Computed values

compound, system, functional, remark, result
amorphous Si₃N₄ with 4.3 × 10¹⁴ F/cm² and 4.3 × 10¹⁴ NH/cm², "reaction N-H* + Ru(PhEt)(Et-chd) → N-Ru(PhEt)(Et-chd·H)* (Ru(PhEt)(Et-chd) = (1-ethyl-1,4-cyclohexadiene)(ethylbenzene)ruthenium), 1.16 nm² surface unit cell", HSE06-D3(BJ)//r2SCAN+rVV10, not checked against measurements; its edge-sharing tetrahedra may be unusually reactive; one patch of a glass that a learned potential made; the path runs on past a lower product; the slab has a lower form, reaction energy (from the separated reactants to the adsorbed products) 0.18 eV
OH-terminated amorphous HfO₂ (6.7 OH nm⁻²), "reaction [C6H6N]* + ZrCl4 → Cl* + [C6H6N]ZrCl3 at a full inhibitor layer of aniline (bound by aniline + OH* → C6H6N* + H2O; 4.2 per nm²), less one molecule per cell,, 1.19 nm² surface unit cell", ωB97M-V//r2SCAN+rVV10, not checked against measurements; in the adsorbed product the ligand only bridges to the surface; one patch of a glass that a learned potential made, reaction energy (from the separated reactants to the adsorbed products) -1.02 eV
amorphous SiO2 with 4.1 OH per nm², "reaction O-[C3H9Si]* + Y(MeCp)3 → O-Y(MeCp)2* + [C3H9Si]MeCp (Y(MeCp)3 = tris(methylcyclopentadienyl)yttrium) at a full inhibitor layer of (dimethylamino)trimethylsilane (bound by SiMe3(NMe2) + H* → SiC3H9* + C2H7N; 2.8 per nm²), 1.45 nm² cell", rev-vdW-DF2//r2SCAN+rVV10, not checked against measurements; a spectator ligand has slipped on or left its metal; one patch of a glass that a learned potential made; the slab has a lower form, reaction energy (from the separated reactants to the adsorbed products) 2.44 eV
"Si0.5Ge0.5(100)-(2×1), with one H on each dimer atom", "reaction Si-H* + Ru(EtCp)2 → Si-Ru(EtCp)* + EtCpH (Ru(EtCp)2 = bis(ethylcyclopentadienyl)ruthenium), 1.22 nm² cell", r2SCAN+rVV10, not checked against measurements; one random arrangement of the alloy, reaction energy (from the separated reactants to the adsorbed products) 0.89 eV; reaction energy (from the separated reactants to the separated products) 2.16 eV; desorption energy of the gaseous product 1.27 eV
pristine TiN(100), "reaction MoO2(acac)2 → C10H13MoO6* + H* (by C-H scission, with the H going to the surface's N; MoO2(acac)2 = bis(acetylacetonato)dioxomolybdenum), 1.78 nm² surface unit cell", r2SCAN+rVV10, not checked against measurements, reaction energy (from the separated reactants to the adsorbed products) -4.81 eV
bare Si-Co-Si-terminated CoSi₂(111) surface, "reaction MoO2Cl2 → MoO2Cl* + Cl* at a full inhibitor layer of aniline (bound by aniline → C6H6N* + H*; 3.6 per nm²), less one molecule per cell,, 1.10 nm² surface unit cell", rev-vdW-DF2//r2SCAN+rVV10, not checked against measurements, reaction energy (from the separated reactants to the adsorbed products) -2.83 eV
a-MoO₃ with 4.1 OH/nm² (Mo native oxide model), "reaction Ru(tmm)(CO)3 → Ru(tmm)(CO)2* + CO (Ru(tmm)(CO)3 = tricarbonyl(trimethylenemethane)ruthenium) at a full inhibitor layer of butanethiol (bound by BuSH + OH* → C4H9S* + H2O; 4.1 per nm²), less one molecule per cell,, 1.46 nm² surface unit cell", r2SCAN+rVV10, not checked against measurements; one patch of a glass that a learned potential made, reaction energy (from the separated reactants to the adsorbed products) 1.10 eV; reaction energy (from the separated reactants to the separated products) 1.27 eV
pristine Cu(111), "reaction [C4H9S]* + TiI4 → I* + [C4H9S]TiI3 at a full inhibitor layer of butanethiol (bound by BuSH → C4H9S* + ½ H2; 6.1 per nm²), 1.48 nm² surface unit cell", optB88-vdW//r2SCAN+rVV10, not checked against measurements; the separated products may be too high, reaction energy (from the separated reactants to the separated products) 0.36 eV
pristine W(110), "reaction WOCl4 → WOCl3* + Cl* at a full inhibitor layer of aniline (bound by aniline → C6H6N* + ½ H2; 2.7 per nm²), 1.48 nm² surface unit cell", r2SCAN+rVV10, not checked against measurements, reaction energy (from the separated reactants to the adsorbed products) -2.26 eV
bare Co(0001), "reaction MoCl5 → MoCl4* + Cl* at a full inhibitor layer of ethanol (bound by EtOH → C2H5O* + ½ H2; 5.4 per nm²), 1.47 nm² cell", rev-vdW-DF2//r2SCAN+rVV10, "not checked against measurements; a product has no bond to the surface, and might desorb", reaction energy (from the separated reactants to the adsorbed products) -1.36 eV
pristine Mo(110), "reaction Hf(MeCp)2Me2 → Hf(MeCp)Me2* + MeCp* (Hf(MeCp)2Me2 = dimethylbis(methylcyclopentadienyl)hafnium), 1.12 nm² surface unit cell", optB88-vdW//r2SCAN+rVV10, not checked against measurements, "reaction energy (from the separated reactants to the adsorbed products, with the surface annealed) -2.70 eV"
"AlN(0001), with NH2 on three in four of the top Al atoms and NH3 on the rest, carrying the product of Mo(cht)(CO)3 → Mo(cht)(CO)2* + CO", "reaction Mo(cht)(CO)2* + H2 → Mo(cht)(CO)(H2)* + CO, 1.00 nm² surface unit cell", rev-vdW-DF2//r2SCAN+rVV10, not checked against measurements; the polar slab has an unscreened field, reaction energy (from the separated reactants to the adsorbed products) 1.43 eV; reaction energy (from the separated reactants to the separated products) 1.61 eV; desorption energy of the gaseous product 0.18 eV
Ru(0001) with a (2×2) overlayer of 0.25 ML O in hcp hollow sites, "reaction Ru(tmm)(CO)3 → C7H5O3Ru* + H* (by C-H scission, on the surface's metal atoms; Ru(tmm)(CO)3 = tricarbonyl(trimethylenemethane)ruthenium) at a full inhibitor layer of aniline (bound by aniline → C6H6N* + ½ H2; 4.0 per nm²), 1.76 nm² surface unit cell", optB88-vdW//r2SCAN+rVV10, "not checked against measurements; includes a rearrangement of the surface; the inhibitors move aside, over an unknown barrier", reaction energy (from the separated reactants to the adsorbed products) 1.33 eV
H-terminated Si(110) (one H per top-layer Si atom), "reaction Si-H* + Hf(NEtMe)4 → Si-Hf(NEtMe)3* + HNEtMe (Hf(NEtMe)4 = tetrakis(ethylmethylamido)hafnium), 1.25 nm² surface unit cell", r2SCAN+rVV10, not checked against measurements; crowded by its periodic images, reaction energy (from the separated reactants to the separated products) -0.05 eV
"amorphous TiO2 with 4.1 OH per nm², carrying the product of O-H* + Ru(acac)3 → O-Ru(acac)2* + Hacac", "reaction Ru(acac)2* + H2 → RuH(acac)* + Hacac, 1.46 nm² surface unit cell", rev-vdW-DF2//r2SCAN+rVV10, not checked against measurements; one patch of a glass that a learned potential made; the precursor's own reaction is doubtful, reaction energy (from the separated reactants to the adsorbed products) 0.89 eV; reaction energy (from the separated reactants to the separated products) 1.16 eV; desorption energy of the gaseous product 0.27 eV
"bare tetragonal W2N(001), of the β-Mo2N type", "reaction Ru(EtCp)2 → C14H17Ru* + H* (by C-H scission, with the H going to the surface's N; Ru(EtCp)2 = bis(ethylcyclopentadienyl)ruthenium), 1.46 nm² cell", RPBE//r2SCAN+rVV10, not checked against measurements; its electronic state is in doubt; the slab has a lower form, reaction energy (from the separated reactants to the adsorbed products) 0.91 eV
pristine TiC(100), "reaction Ru(EtCp)2 → C14H17Ru* + H* (by C-H scission; Ru(EtCp)2 = bis(ethylcyclopentadienyl)ruthenium) at a full inhibitor layer of butanethiol (bound by BuSH → C4H9S* + H*; 2.5 per nm²), less one molecule per cell,, 1.21 nm² surface unit cell", optB88-vdW//r2SCAN+rVV10, not checked against measurements, reaction energy (from the separated reactants to the adsorbed products) -0.23 eV
"bare cubic TaN(100), distorted", "reaction Hf(NMe2)4 → C8H23HfN4* + H* (by C-H scission, on the surface's metal atoms; Hf(NMe2)4 = tetrakis(dimethylamido)hafnium) at a full inhibitor layer of aniline (bound by aniline → C6H6N* + ½ H2; 3.9 per nm²), 1.54 nm² cell", r2SCAN+rVV10, "not checked against measurements; a product has no bond to the surface, and might desorb; its electronic state is in doubt; the ideal slab's distortion is peculiar to this cell", reaction energy (from the separated reactants to the adsorbed products) -0.29 eV
amorphous WO₃ with 4.1 × 10¹⁴ OH/cm² (model of W native oxide), "reaction C6H11* + H2 → C6H12 + H* at a full inhibitor layer of 3-hexyne (bound by hexyne + H* → C6H11*; 2.7 per nm²), 1.46 nm² surface unit cell", HSE06-D3(BJ)//r2SCAN+rVV10, r2SCAN+rVV10 missed its lab check on layers' densities and losses; one patch of a glass that a learned potential made, reaction energy (from the separated reactants to the adsorbed products) -0.50 eV; reaction energy (from the separated reactants to the separated products) -0.45 eV; desorption energy of the gaseous product 0.05 eV
Ge(100) (2×1) reconstructed surface with every dimer atom capped by one H, "reaction Ge-H* + Si2H6 → Ge-SiH3* + SiH4, 1.28 nm² surface unit cell", ωB97M-V//r2SCAN+rVV10 with a CCSD(T) cluster correction, not checked against measurements; other bonds change too, reaction energy (from the separated reactants to the adsorbed products) -0.66 eV; reaction energy (from the separated reactants to the separated products) -0.48 eV; desorption energy of the gaseous product 0.18 eV
OH-terminated amorphous Ta₂O₅ (4.7 OH nm⁻²), "reaction Ru(cymene)(chd) → Ru(cymene)* + chd (Ru(cymene)(chd) = (1,3-cyclohexadiene)(p-cymene)ruthenium), 1.27 nm² surface unit cell", HSE06-D3(BJ)//r2SCAN+rVV10, not checked against measurements; its electronic state is in doubt; one patch of a glass that a learned potential made; the slab has a lower form, reaction energy (from the separated reactants to the adsorbed products) 0.76 eV; reaction energy (from the separated reactants to the separated products) 1.63 eV; desorption energy of the gaseous product 0.86 eV
"model Ru native oxide: disordered RuO₂ overlayer on Ru(0001), 3.8 OH per nm²", "reaction Ru(EtCp)2 → C14H17Ru* + H* (by C-H scission; Ru(EtCp)2 = bis(ethylcyclopentadienyl)ruthenium) at a full inhibitor layer of butylphosphonic acid (bound by BuPO3H2 + OH* → PC4H10O3* + H2O; 3.8 per nm²), less one molecule per cell,, 1.57 nm² surface unit cell", optB88-vdW//r2SCAN+rVV10, not checked against measurements; its electronic state is in doubt; one patch of a glass that a learned potential made; the reference layer relaxed to a lower form, reaction energy (from the separated reactants to the adsorbed products) 0.71 eV